Calculated properties

CdSe2 in Pnnm by r²SCAN+rVV10 => calculated bandgap energy 0.37 eV